Cs₂GeO₁₂Te₃ (R3̄m, rhombohedral) was studied in r2SCAN with the gap of HSE06, with independent particles, where its k_film(248 nm) equals 0.27 and its Re(ñ) of the film at 248 nm equals 2.01.
Cs₂O₁₃V₅ (I4mm, tetragonal) was studied in r2SCAN with the gap of HSE06, with independent particles, where its k_film(248 nm) equals 0.27 and its Re(ñ) of the film at 248 nm equals 2.48.
K₂Li₂Te₅ (Cmcm, orthorhombic) was studied in r2SCAN+rVV10 with the gap of HSE06, with independent particles, where its k_film(248 nm) equals 0.95 and its Re(ñ) of the film at 248 nm equals 2.53.
Within r2SCAN+rVV10, with independent particles, As₁₆Te₃ (R3̄m, rhombohedral) is found to have a k_film(248 nm) of 2.60 and a Re(ñ) of the film at 248 nm of 1.32.
Within r2SCAN+rVV10 with the gap of HSE06, with independent particles, As₃BrO₆Pb₂ (P2₁/m, monoclinic) is found to have a k_film(248 nm) of 0.27 and a Re(ñ) of the film at 248 nm of 2.89.
FeGaO₄Zn (Imma, orthorhombic) was studied in r2SCAN with the gap of HSE06, with independent particles, where its k_film(248 nm) equals 0.32 and its Re(ñ) of the film at 248 nm equals 2.53.
Within r2SCAN, with independent particles, Rh₂Si₃Y₃ (Cmcm, orthorhombic) is found to have a k_film(248 nm) of 1.92 and a Re(ñ) of the film at 248 nm of 2.09.
Within r2SCAN, with independent particles, hexagonal BaCoO₃ is found to have a k_film(248 nm) of 0.99 and a Re(ñ) of the film at 248 nm of 1.85.